Simulation summary

crystal & system & functional & remark & core-level Cu 2p3/2 binding-energy shift (relative to the substrate's own line) [eV] \\
\hline
bare Cu2O(111) & surface Cu atom (bonded to 2 O; 0.7 Å below the adsorbate-free surface's top heavy atom) beside reacted SiHMe3 (split into C3H9Si (on O) and OH (with O from the slab, with no bond to the surface)), coverage 0.81 per nm² & HSE06 ΔSCF on r²SCAN+rVV10 geometries & its lab check passed, but had no case like this; another termination may be more stable; the surface is metastable, as it has a lower form; includes a rearrangement of the slab; other products may be lower; less sure for a transition metal in a compound & 0.37 \\